DFT results

YSb<sub>3</sub>S<sub>6</sub> [P2<sub>1</sub>/m] was studied in an optimally tuned hybrid (PBE-based), where its tuned short-range Fock exchange fraction α equals 21.2 % and its Wannier function spread (tuning orbital) equals 2.64 Å².
Sr<sub>3</sub>Al<sub>2</sub>O<sub>6</sub> [P1] was studied in an optimally tuned hybrid (PBE-based), where its tuned short-range Fock exchange fraction α equals 31.5 % and its Wannier function spread (tuning orbital) equals 1.16 Å².
Al<sub>2</sub>SbP [I-42d] was studied in an optimally tuned hybrid (PBE-based), where its tuned short-range Fock exchange fraction α equals 29.2 % and its Wannier function spread (tuning orbital) equals 4.22 Å².
Within an optimally tuned hybrid (PBE-based), BiAl7Ge8O28 [P1] is found to have a tuned short-range Fock exchange fraction α of 33.7 % and a Wannier function spread (tuning orbital) of 0.89 Å².
K2CuNbSe4 [Fddd] was studied in an optimally tuned hybrid (PBE-based), where its tuned short-range Fock exchange fraction α equals 29.7 % and its Wannier function spread (tuning orbital) equals 2.55 Å².
defect chalcopyrite ZnGa<sub>2</sub>Te<sub>4</sub> was studied in an optimally tuned hybrid (PBE-based), where its tuned short-range Fock exchange fraction α equals 30.2 % and its Wannier function spread (tuning orbital) equals 3.31 Å².
Within an optimally tuned hybrid (PBE-based), Sr<sub>2</sub>Ti<sub>3</sub>Ta<sub>4</sub>O<sub>18</sub> [P2<sub>1</sub>/c] is found to have a tuned short-range Fock exchange fraction α of 23.4 % and a Wannier function spread (tuning orbital) of 1.17 Å².
SiSe [Cmc2<sub>1</sub>] was studied in an optimally tuned hybrid (PBE-based), where its tuned short-range Fock exchange fraction α equals 34.8 % and its Wannier function spread (tuning orbital) equals 2.24 Å².
Li<sub>5</sub>TaO<sub>5</sub> [C2/m] was studied in an optimally tuned hybrid (PBE-based), where its tuned short-range Fock exchange fraction α equals 29.7 % and its Wannier function spread (tuning orbital) equals 1.02 Å².
Cu12VAs3S16 [R3c] was studied in an optimally tuned hybrid (PBE-based), where its tuned short-range Fock exchange fraction α equals 24.4 % and its Wannier function spread (tuning orbital) equals 0.75 Å².
Ag<sub>16</sub>Al<sub>8</sub>B<sub>8</sub>OS<sub>31</sub> [P1] was studied in an optimally tuned hybrid (PBE-based), where its tuned short-range Fock exchange fraction α equals 30.0 % and its Wannier function spread (tuning orbital) equals 2.14 Å².
GeSiO<sub>4</sub> [I-4] was studied in an optimally tuned hybrid (PBE-based), where its tuned short-range Fock exchange fraction α equals 35.7 % and its Wannier function spread (tuning orbital) equals 1.56 Å².
Within an optimally tuned hybrid (PBE-based), AgZn<sub>2</sub>InTe<sub>4</sub> [I-42m] is found to have a tuned short-range Fock exchange fraction α of 32.2 % and a Wannier function spread (tuning orbital) of 3.45 Å².
CuNbO<sub>3</sub> [C2/m] was studied in an optimally tuned hybrid (PBE-based), where its tuned short-range Fock exchange fraction α equals 29.2 % and its Wannier function spread (tuning orbital) equals 0.92 Å².
Cd4BeTe5 [I-4] was studied in an optimally tuned hybrid (PBE-based), where its tuned short-range Fock exchange fraction α equals 32.0 % and its Wannier function spread (tuning orbital) equals 3.62 Å².
Be<sub>2</sub>Si<sub>2</sub>AsP<sub>3</sub> [C2] was studied in an optimally tuned hybrid (PBE-based), where its tuned short-range Fock exchange fraction α equals 23.7 % and its Wannier function spread (tuning orbital) equals 2.76 Å².
Within an optimally tuned hybrid (PBE-based), orthorhombic BaCu<sub>2</sub>Se<sub>2</sub> is found to have a tuned short-range Fock exchange fraction α of 31.7 % and a Wannier function spread (tuning orbital) of 2.78 Å².
Mg<sub>2</sub>Cd<sub>2</sub>Te<sub>3</sub>Se [C2] was studied in an optimally tuned hybrid (PBE-based), where its tuned short-range Fock exchange fraction α equals 40.1 % and its Wannier function spread (tuning orbital) equals 2.94 Å².
Within an optimally tuned hybrid (PBE-based), BiSb<sub>3</sub>F<sub>20</sub> [C2] is found to have a tuned short-range Fock exchange fraction α of 41.6 % and a Wannier function spread (tuning orbital) of 0.56 Å².
Within an optimally tuned hybrid (PBE-based), La2NbO5 [C2/m] is found to have a tuned short-range Fock exchange fraction α of 20.4 % and a Wannier function spread (tuning orbital) of 4.84 Å².
Within an optimally tuned hybrid (PBE-based), CuInSiS<sub>4</sub> [I-4] is found to have a tuned short-range Fock exchange fraction α of 26.4 % and a Wannier function spread (tuning orbital) of 0.66 Å².
Bi2Zr4O11 [C2/c] was studied in an optimally tuned hybrid (PBE-based), where its tuned short-range Fock exchange fraction α equals 25.1 % and its Wannier function spread (tuning orbital) equals 1.16 Å².
Within an optimally tuned hybrid (PBE-based), Mg<sub>2</sub>HgCdTe<sub>4</sub> [I-42m] is found to have a tuned short-range Fock exchange fraction α of 38.4 % and a Wannier function spread (tuning orbital) of 3.09 Å².
Within an optimally tuned hybrid (PBE-based), thortveitite-type Mg2As2O7 [C2/m] is found to have a tuned short-range Fock exchange fraction α of 32.0 % and a Wannier function spread (tuning orbital) of 0.84 Å².
Within an optimally tuned hybrid (PBE-based), CaTa<sub>4</sub>O<sub>11</sub> [P6<sub>3</sub>22] is found to have a tuned short-range Fock exchange fraction α of 25.9 % and a Wannier function spread (tuning orbital) of 1.11 Å².
Within an optimally tuned hybrid (PBE-based), Cs3GeSe3 [C2/m] is found to have a tuned short-range Fock exchange fraction α of 34.4 % and a Wannier function spread (tuning orbital) of 4.17 Å².
CuZn<sub>2</sub>AlS<sub>4</sub> [I-42m] was studied in an optimally tuned hybrid (PBE-based), where its tuned short-range Fock exchange fraction α equals 27.4 % and its Wannier function spread (tuning orbital) equals 0.67 Å².
Within an optimally tuned hybrid (PBE-based), CdAl4Sb4S [R3m] is found to have a tuned short-range Fock exchange fraction α of 35.3 % and a Wannier function spread (tuning orbital) of 4.08 Å².
Cd2Ga2O5 [R3m] was studied in an optimally tuned hybrid (PBE-based), where its tuned short-range Fock exchange fraction α equals 26.4 % and its Wannier function spread (tuning orbital) equals 0.97 Å².
Within an optimally tuned hybrid (PBE-based), Sr<sub>3</sub>Ta<sub>4</sub>O<sub>12</sub>F<sub>2</sub> [R-3m] is found to have a tuned short-range Fock exchange fraction α of 24.5 % and a Wannier function spread (tuning orbital) of 1.16 Å².
CaCu2S2 [P-3m1] was studied in an optimally tuned hybrid (PBE-based), where its tuned short-range Fock exchange fraction α equals 25.7 % and its Wannier function spread (tuning orbital) equals 2.48 Å².
Bi<sub>2</sub>Ge<sub>2</sub>S<sub>5</sub> [P-3m1] was studied in an optimally tuned hybrid (PBE-based), where its tuned short-range Fock exchange fraction α equals 17.3 % and its Wannier function spread (tuning orbital) equals 3.38 Å².